## CaGeSi (R3m)
PBE+D3 results
formation enthalpy: -0.45 eV per atom

## Ga4P3Sb (Amm2)
DFT (PBE) results
formation enthalpy: -0.30 eV per atom

## PbSiCSn (Pmn21)
DFT (PBEsol) results
formation enthalpy: 0.24 eV per atom

## Ag3SbSe3 (R3c)
AM05 results
remark: doubtful: it includes the strain energy of another functional's geometry
formation enthalpy: -0.08 eV per atom

## NbTi3O8 (Cm)
r2SCAN meta-GGA results
formation enthalpy: -3.17 eV per atom

## SbO2 (I41/amd)
PBE+D3 results
formation enthalpy: -1.24 eV per atom
experiment: Sb2O4 (phase not stated): formation enthalpy = -213 kcal/mol, or -1.539 eV/atom (298 K)

## InGaNAs (R3m)
r2SCAN meta-GGA results
formation enthalpy: -0.21 eV per atom

## Pr2TiCoO6 (Fm-3m)
DFT (PBEsol) results
formation enthalpy: -2.81 eV per atom

## Sc4N3F3 (C2)
DFT (PBE) results
remark: doubtful: it includes the strain energy of another functional's geometry
formation enthalpy: -2.47 eV per atom

## Ba2O3 (I41md)
DFT (PBE) results
formation enthalpy: -2.06 eV per atom

## CdZnS2 (P3m1)
PET-MAD-S 1.6 (machine-learned potential) results
formation enthalpy: -0.90 eV per atom

## GeTeO4 (Cmmm)
SevenNet-l3i5 (machine-learned potential) results
formation enthalpy: -1.13 eV per atom

## Hf4CN3 (C2/m), C2/m order with 38% unlike pairs
AM05 results
remark: doubtful: it includes the strain energy of another functional's geometry
formation enthalpy: -1.67 eV per atom

## Au2CuInSn (P3m1)
DFT (PBE) results
formation enthalpy: -0.08 eV per atom

## InScGaAlO6 (R3)
DFT (PBE) results
formation enthalpy: -2.40 eV per atom

## Nd2Fe4Al3C3 (Cmcm)
DFT (PBE) results
formation enthalpy: -0.16 eV per atom

## Sn2GeSeTe2 (P-3m1)
r2SCAN meta-GGA results
remark: doubtful: it includes the strain energy of another functional's geometry
formation enthalpy: -0.20 eV per atom

## Co4VZrSi4 (C2/m)
optB86b-vdW results
remark: doubtful: it includes the strain energy of another functional's geometry
formation enthalpy: -0.57 eV per atom

## FePd3Co3Al (P-4m2)
PET-OMat-S (machine-learned potential) results
formation enthalpy: -0.15 eV per atom

## YSc2AlN4 (I-4m2)
DFT (PBE) results
formation enthalpy: -1.49 eV per atom

## CoNiGeSi (Pm)
rSCAN results
remark: doubtful: it includes the strain energy of another functional's geometry
formation enthalpy: -0.31 eV per atom

## ordered In0.5Ga0.5P (P3m1)
r2SCAN meta-GGA results
remark: doubtful: it includes the strain energy of another functional's geometry
formation enthalpy: -0.40 eV per atom

## TaNbSi2 (R-3m)
DFT (PBEsol) results
formation enthalpy: -0.17 eV per atom

## NbReS2Se2 (P-6m2)
revTPSS results
remark: doubtful: it includes the strain energy of another functional's geometry
formation enthalpy: -0.63 eV per atom